[HSE06 on r2SCAN geometries] glassy InGaZnO4, O atom (bonded to 1 In and 2 Zn; 3.48 Å from the defect) at an O vacancy (charge 0; the missing O was bonded to 2 In and 2 Zn; nearest metals In at 1.7 Å, Zn at 1.8 Å, In at 2.4 Å, Ga at 3.0 Å and Zn at 3.5 Å) (remark: such values missed their lab check; a learned potential made the glass; includes a lasting rearrangement of the glass): ¹⁷O quadrupolar coupling constant C_Q = 4.69 MHz
[r2SCAN with semicore states] amorphous Ga2O3, O atom (bonded to 3 Ga at 1.85 to 1.93 Å) (the higher in coupling of 2 such), defect-free, quenched sample 3 (remark: such values missed their lab check; a learned potential made the glass): ¹⁷O quadrupolar coupling constant C_Q = 5.89 MHz
[r²SCAN] a-In–Ga–Zn–O with cation ratio In:Ga:Zn = 1:3:6, O atom (bonded to 1 Ga and 3 Zn; 3.59 Å from the defect) at an O vacancy (charge 0; the missing O was bonded to 1 In and 2 Zn; nearest metals Zn at 1.6 Å, Zn at 1.7 Å, In at 1.9 Å, Zn at 3.0 Å and Zn at 3.0 Å) (remark: such values missed their lab check; a learned potential made the glass): ¹⁷O quadrupolar coupling constant C_Q = -2.02 MHz, EFG tensor asymmetry = 0.71
[LAK on r2SCAN geometries] amorphous In-Ga-Zn oxide (In:Ga:Zn = 3:1:1), O atom (bonded to 1 In, 1 Ga and 1 Zn; 3.30 Å from the defect) at an O vacancy (charge 0; the missing O was bonded to 2 In and 2 Zn; nearest metals In at 1.8 Å, Zn at 2.0 Å, Zn at 2.1 Å, In at 2.4 Å and Zn at 3.2 Å) (remark: such values missed their lab check; a learned potential made the glass): ¹⁷O quadrupolar coupling constant C_Q = -3.14 MHz